First-principles data

formula, case, theory, remark, activation barrier (from the adsorbed state) [eV], transition-state energy (relative to the separated reactants) [eV], reverse barrier (from the adsorbed products) [eV], "overall barrier (largest rise from any state to a later one, desorption included) [eV]"
SiO₂(101) surface (α-cristobalite) bearing 4.9 OH/nm² as single silanols, "reaction O-Mn(C5H5)* + H2S → O-Mn(SH)* + CpH (co-reactant's ligand exchange; following O-H* + MnCp2 → O-Mn(C5H5)* + CpH; the grafted Mn is bonded to one O and one OH of the surface), periodic surface cell, 1.63 nm²", HSE06-D3(BJ)//r2SCAN+rVV10, r2SCAN+rVV10 missed its lab check on barriers; the reference surface isn't in its lowest form; the reference surface relaxed to a lower form, 0.37, -0.14, 0.79, 0.77